We ran r2SCAN+rVV10 with HSE06 band edges on Sn on As's site in Ba3Si2As4 [C2/c] (site 8f at 0.25 0.2 0.29) (remark: further charges may be stable) and found that its emission bandwidth at 300 K for hole capture by a center of charge -1 is 0.26 eV.
We ran r2SCAN with HSE06 band edges on Cl_O in Rb2Bi2(SeO3)3F2 [Cm, no. 8] (Wyckoff position 4b at (0.31, 0.22, 0.04)) (remark: further charges may be stable) and found that its PL band width W(300 K) for electron capture by the +1 state is 0.75 eV.
We ran r2SCAN with HSE06 band edges on interstitial Al in Rb2NaAl6F21 [C2] (remark: By its imaginary polar vibration the perfect crystal would distort at 0 K, and these numbers are for the undistorted form) and found that its emission bandwidth at 300 K for hole capture by a center of charge 0 is 0.67 eV.
When N_O in rutile SnO2 [P4_2/mnm, no. 136] is calculated with r2SCAN with HSE06 band edges (remark: further charges may be stable), the emission bandwidth at 300 K for hole capture by a center of charge -1 is 0.59 eV.
We ran r2SCAN with HSE06 band edges on Co_Al in Sr3Al2P4 [C2/c, no. 15] and found that its PL band width W(300 K) for electron capture by the 0 state is 0.33 eV.
We ran r2SCAN with HSE06 band edges on V_N in Al17O21N3 [P1, no. 1] (1a site at (0.86, 0.09, 0.84)) (remark: further charges may be stable) and found that its PL band width W(300 K) for electron capture by the +2 state is 0.79 eV.
When Zr_Y in SrY2Si3O10 [P-1, no. 2] (Wyckoff position 2i (0.34, 0.24, 0.69)) is calculated with r2SCAN with HSE06 band edges, the emission bandwidth at 300 K for hole capture by a center of charge 0 is 0.75 eV.
When V_Na in antifluorite Na2Se is calculated with r2SCAN+rVV10 with HSE06 band edges (remark: further charges may be stable), the PL band width W(300 K) for electron capture by the 0 state is 0.41 eV.
When F_Se in wurtzite BeSe is calculated with r2SCAN with HSE06 band edges, the emission bandwidth at 300 K for hole capture by a center of charge 0 is 0.51 eV.
We ran DD-RSH-CAM on F_Se in 2H-MoSe2 and found that its PL band width W(300 K) for electron capture by the +1 state is 0.31 eV.
When interstitial H in ZnRh2O4 [Fd-3m] is calculated with r2SCAN with HSE06 band edges, the emission bandwidth at 300 K for hole capture by a center of charge 0 is 0.42 eV.
We ran r2SCAN+rVV10 with HSE06 band edges on Mg vacancy in MgZnSe2 [R3m] and found that its PL band width W(300 K) for electron capture by the -1 state is 0.37 eV.